Q: What does RPBE//rev-vdW-DF2 give for CO* dissociation to C* and O* on Mo(110) at a precoverage of 7.1 CO nm⁻² (surface cell area 1.12 nm²) (remark: the layer rearranges into a higher form than its reference, and a lower one may exist; the barrier may be too high, as the path starts above the reactants' lowest state)?
A: The reverse activation barrier from the separately adsorbed products is 2.49 eV.